Simulation summary

A self-trapped hole in Cs2RbGe2Br7 (C2/m) was studied in r²SCAN+rVV10 (remark: no self-trapped carrier was found), where its trapping energy equals 0.00 eV.

Within r²SCAN, a dilute Al solute in antiperovskite Mn3SnN (Pm-3m) (remark: it replaces Sn; with a chemical potential of -0.14 eV for the replaced atom) is found to have a solution enthalpy referenced to the pure solute element of -0.34 eV.

Within r²SCAN, a (100) slab of cubic iron silicide FeSi64 (#215) (top layer Si (out of 8 Si), then 8 Si, 8 Si, 8 Si, 8 Si, 8 Si and 8 Si and, on the other side, top layer 7 Si (out of 8 Si), then FeSi8) is found to have an averaged surface energy E_surf of 1.47 J/m2 and an average of the principal surface stresses (mean of both faces, tension positive) of 1.3 N/m.

Mg_Zn-N_O in monoclinic indium gallium zinc oxide InGaZnO4 (#10) (long-range-ordered alloy) was studied in r²SCAN (remark: Mg_Zn–N_O(+4) has rearranged away from the named sites; Mg_Zn–N_O(+4) may not be converged), where its metastable charge-state transition level (+4/+3) referenced to the VBM equals -0.07 eV.

Within r²SCAN+rVV10, a Va_Sb[0] center in cubic ordered In0.125Ga0.875Sb (#216) (Wyckoff position 16e at (0.87, 0.87, 0.87), Sb-rich limit) is found to have a formation energy before relaxation of 3.45 eV.

A (100) slab of cubic zinc beryllium sulfide Zn3BeS4 (#215) (top layer half a layer of Zn, then 2 S) was studied in r²SCAN, where its displacement of surface zinc atoms away from the middle of the slab equals -1.04 angstrom.

Within r²SCAN, a (101) slab of tetragonal perovskite RuSrO3 (#140) (top layer O, then Ru) is found to have a WF of 5.23 eV. In the lab, RuSrO3 (perovskite, Pnma) shows a work function of 5.2 eV.

The (001) surface of C8H6Br2CdN4 (Cmcm) (ending in Br over CdC8N4H6) was studied in r²SCAN+rVV10, where its height of occupied surface states above the valence-band maximum (VBM) equals 0.35 eV and its average surface stress (fxx + fyy)/2 (positive in tension) equals 0.1 N/m.

A H_i center in tetragonal bismuth indium selenide BiIn2Se4 (#126) was studied in r²SCAN+rVV10 with HSE06 band edges, where its number of unpaired spins in charge state +1 equals 0.00, its number of unpaired spins in charge state 0 equals 1 and its number of unpaired spins in charge state -1 equals 0.00.

Within r²SCAN, the (10-10) surface of HoB2 (P6/mmm) (ending in Ho over B) is found to have a WF of 2.80 eV.

Within r²SCAN with HSE06 band edges, Pd on La's site in La2ZnPdO6 (P21/c) is found to have a luminescence band width at 300 K for capture of an electron by the defect with charge +1 of 0.55 eV.

A Sb_La center in monoclinic LaSbO4 (#14) (in the growth limit that most favours this defect) was studied in r²SCAN with HSE06 band edges (remark: further charges may be stable), where its formation energy in the +2 charge state with the Fermi level at the valence band maximum equals -3.63 eV, its formation energy in the +1 charge state with the Fermi level at the valence band maximum equals -1.17 eV and its formation energy in the 0 charge state with the Fermi level at the valence band maximum equals 0.65 eV.